Calculated properties

compound & space group & system & functional & theoretical smallest direct gap [eV] & hole mass (harmonic mean over directions) [m_e] & energy relative to the unstrained cell [meV/atom] & mean in-plane stress, positive in tension [GPa] & measured \\
\hline
Si & C2/m & +3.6% biaxial strain in the (010) plane, other dimensions held & HSE06 & 1.606 & 0.262 & 35.59 & 7.027 & unstrained Si (Fd-3m): hole mass = 0.49 m_e (300 K); unstrained Si (diamond, Fd-3m): smallest direct gap = 3.35 eV (0 K, at zone centre) \\